Simulation summary

| Crystal | System | Theory | Remark | ¹¹⁵In C_Q [MHz] | η (EFG) |
|---|---|---|---|---|---|
| amorphous InGaZnO4 | In atom (with a share of the trapped electrons; neighbours O at 2.19, 2.23, 2.35 and 2.36 Å; nearest metal Zn at 2.69 Å; 3.23 Å from the defect) at interstitial H (charge -1; as a hydroxyl; nearest metals Ga at 2.5 Å, In at 2.6 Å, Zn at 2.8 Å, Zn at 2.9 Å and In at 3.1 Å) | r²SCAN | such values missed their lab check, which had only other elements; a learned potential made the glass; it may ionize in a larger cell; metals trap two of the electrons, and in HSE06 such forms are almost never as stable as charge +1; the sign means little, as η is near 1 | 237 | 0.97 |